{"formula": "K₃CrF₆", "sg": "Fm-3m", "case": "double counting: following, kelvin: 600", "xc": "PBEsol+DMFT at 600 K, paramagnetic", "theoretical energy gap of the paramagnetic state from dynamical mean-field theory [eV]": 3.9, "maximum persistent local moment μ_loc (one Cartesian component, paramagnetic DMFT) [μ_B]": 2.9, "maximum root-mean-square z component of the instantaneous local moment in DMFT [μ_B]": 3.01}